{"compound": "non-crystalline Si3N4 with areal densities of 4.3 F and 4.3 NH per square nanometre", "system": "reaction Ru(PhEt)(Et-chd) → Ru(PhEt)* + Et-chd (Ru(PhEt)(Et-chd) = (1-ethyl-1,4-cyclohexadiene)(ethylbenzene)ruthenium), 1.16 nm² cell, gas at 10 Pa", "method": "transition-state theory on r²SCAN+rVV10", "remark": "this method missed its lab check on sticking probabilities; a higher saddle may lie on the way; a lower path may exist; an approximate top, which may be no true saddle; crowded by its periodic images; its edge-sharing tetrahedra may be unusually reactive; one patch of a glass that a learned potential made; the slab has a lower form", "activation energy of the reaction from the adsorbed state, from the local Arrhenius slope at 250 °C [eV]": 2.07, "base-10 logarithm of the Arrhenius A factor for reaction from the adsorbed precursor state in s⁻¹ at 250 °C": 13.8, "log10 of the rate constant from the adsorbed state in s⁻¹ at 250 °C": -6.1}